Pb4CdSnS6 [P-3m1] by LAK (remark: doubtful: it includes the strain energy of another functional's geometry) -> formation energy -0.7 eV atom⁻¹